DFT results

| formula | case | functional | result |
|---|---|---|---|
| the second transition state in the aqueous cleavage of the Si-N bond of SiF3-NHSiH3 (a cluster model of silicon nitride) by acid hydrolysis with H3O⁺ | 4 further explicit waters, etchant at 1 mol/L, associative path; at this point: 2 H transfers | ωB97M-V/SMD//B3LYP-D4 | WBI(Si–N_leaving) 0.63; IAO-derived charge of the silicon center 2.01 e; charge of the departing N atom in the intrinsic atomic orbital basis -1.09 e |
| second transition state in the aqueous cleavage of the Si-N bond of Si(NH2)2-NH in the ring Si(NH2)2NH(SiH2NH)3 (a cluster model of silicon nitride) by acid hydrolysis with H3O⁺ | 3 further explicit waters, etchant at 1 mol/L, associative path; at this point: H transfer | ωB97M-V/SMD//B3LYP-D4 | WBI(Si–N_leaving) 0.74; IAO-derived charge of the silicon center 1.71 e; charge of the departing N atom in the intrinsic atomic orbital basis -1.18 e |
| fifth intermediate in the aqueous cleavage of the Si-N bond of SiF2-NH in the ring SiF2NH(SiH2NH)3 (a cluster model of silicon nitride) by HF | 3 further explicit waters, etchant at 1 mol/L, associative path; at this point: adduct | ωB97M-V/SMD//B3LYP-D4 | WBI(Si–N_leaving) 0.44; IAO-derived charge of the silicon center 1.91 e; charge of the departing N atom in the intrinsic atomic orbital basis -0.95 e; new-bond Si–O Wiberg index 0.55 |
| first transition state for cleavage of the Si-N bond in the silicon nitride cluster model Si(OH)3-NH2 by aqueous OH⁻ | 6 further explicit waters, etchant at 1 mol/L, associative path; at this point: Si-O forms and 2 H transfers | ωB97M-V/SMD//B3LYP-D4 | WBI(Si–N_leaving) 0.45; IAO-derived charge of the silicon center 1.82 e; charge of the departing N atom in the intrinsic atomic orbital basis -0.76 e; Wiberg bond order (WBO) of the forming silicon–oxygen bond 0.25 |